r2SCAN+rVV10 predicts that the perovskite phase of SrTiO3 (coherent epitaxial (001) film on CaRuO3 substrate, space group I4cm, axes apc ≤ bpc) (remark: not checked against measurements) has a cell parameter a of 3.816 Å, a b of 3.816 Å, a c lattice parameter of 3.988 Å, a cell volume per formula unit of 58.09 Å³ and a mean octahedron–anion–octahedron bond angle of 169.8 deg.